At the r²SCAN ΔSCF level, a defect pair of N on the O site and N on the O site ($\mathrm{N_{O}}$–$\mathrm{N_{O}}$) in sinoite (Si$_{2}$N$_{2}$O) (charge 0, atom: Si with 4 N at 1.70 to 1.74 Å, 1.7 Å from the defect) (remark: such values missed their lab check; the frozen core may make Si's shifts 10 to 20% too large) shows a core-level Si 2p binding-energy shift (relative to the perfect crystal) of -0.45 eV, an initial-state part of the Si 2p shift (relative to the perfect crystal) of -0.29 eV and a final-state (screening) part of the Si 2p shift (relative to the perfect crystal) of -0.16 eV. According to HSE06 ΔSCF, a Si atom (bonded to 4 O at 1.62 to 1.64 Å; 5.2 Å into the amorphous SiO2 from the interface) in a stack of amorphous Hf0.5Zr0.5O2 on amorphous SiO2 (remark: atoms' shifts narrowly missed their lab check; one small model of the interface; the frozen core made Si's shifts 12% too large in test molecules) has a core-level Si 2p binding-energy shift (relative to the mean line inside the amorphous SiO2) of 0.17 eV. At the r²SCAN ΔSCF on HSE06 geometries level, a Si atom (bonded to 3 Si at 2.35 to 2.39 Å; 0.0 Å from the defect's centre; 0.3 Å into the Si from the Si/SiO2 interface at the channel's upper face) at a Si dangling bond (backed by three Si) (charge -1; 0.3 Å into the Si from the Si/SiO2 interface at the channel's upper face) in a stack of Al-doped HfO$_{2}$/SiO$_{2}$ dielectric stack on the (001) surface of silicon (remark: atoms' shifts narrowly missed their lab check; one small model of the interface; the frozen core made Si's shifts 12% too large in test molecules) shows a core-level Si 2p binding-energy shift (relative to the mean line inside the Si without the defect) of -1.49 eV. At the HSE06 ΔSCF level, a Si atom (bonded to 1 H at 1.58 Å and 3 Si at 2.30 to 2.33 Å; bonded to the added H; 7.5 Å into the Si from the interface) at interstitial H (charge +1; 8.1 Å into the Si from the interface) in a stack of SiO$_{2}$/Si(001) stack compressed biaxially by 1.5% (remark: atoms' shifts narrowly missed their lab check; one small model of the interface; the frozen core made Si's shifts 12% too large in test molecules) shows a core-level Si 2p binding-energy shift (relative to the same atom without the defect) of 1.11 eV. According to PBEsol ΔSCF on HSE06 geometries, a Si atom (bonded to 1 H at 1.51 Å and 4 N at 1.78 to 1.89 Å; bonded to the added H; 5.3 Å into the amorphous Si3N4 from the interface at the N face (000-1) of Al0.25Ga0.75N) at interstitial H (charge -1; 4.9 Å into the amorphous Si3N4 from the interface at the metal face (0001) of Al0.25Ga0.75N) in a stack of Si$_{3}$N$_{4}$ on polar-face Al$_{0.25}$Ga$_{0.75}$N (remark: atoms' shifts narrowly missed their lab check; one small model of the interface; the frozen core made Si's shifts 12% too large in test molecules) has a core-level Si 2p binding-energy shift (relative to the mean line inside the amorphous Si3N4 without the defect) of -1.09 eV, an initial-state part of the Si 2p shift (relative to the mean line inside the amorphous Si3N4 without the defect) of -0.98 eV and a final-state (screening) part of the Si 2p shift (relative to the mean line inside the amorphous Si3N4 without the defect) of -0.11 eV. According to HSE06 ΔSCF, a Si atom (bonded to 1 N at 1.71 Å and 3 Si at 2.35 to 2.36 Å; 1.1 Å into the Si0.75Ge0.25 from the interface) in a stack of nitrided SiO2 on Si0.75Ge0.25(110) strained to Si (remark: atoms' shifts narrowly missed their lab check; one small model of the interface; the frozen core made Si's shifts 12% too large in test molecules) has a core-level Si 2p binding-energy shift (relative to the mean line inside the Si0.75Ge0.25) of 0.27 eV. At the r²SCAN ΔSCF level, a defect pair of substitutional B and substitutional Zn ($\mathrm{B_{Si}}$–$\mathrm{Zn_{Si}}$) in Si (charge -1, atom: Si with 1 Zn at 2.33 Å and 3 Si at 2.33 to 2.36 Å, 2.3 Å from the defect) (remark: such values missed their lab check; one k-point can split like atoms by about 0.3 eV; the frozen core may make Si's shifts 10 to 20% too large) shows a core-level Si 2p binding-energy shift (relative to the perfect crystal) of -0.95 eV, an initial-state part of the Si 2p shift (relative to the perfect crystal) of -0.92 eV and a final-state (screening) part of the Si 2p shift (relative to the perfect crystal) of -0.03 eV. At the r²SCAN ΔSCF level, Na at an interstitial site ($\mathrm{Na_{i}}$) in α-quartz SiO$_{2}$ (charge +1, atom: Si with 4 O at 1.59 to 1.64 Å, 2.9 Å from the defect) (remark: such values missed their lab check; the frozen core may make Si's shifts 10 to 20% too large) shows a core-level Si 2p binding-energy shift (relative to the perfect crystal) of 1.11 eV, an initial-state part of the Si 2p shift (relative to the perfect crystal) of 1.13 eV and a final-state (screening) part of the Si 2p shift (relative to the perfect crystal) of -0.02 eV.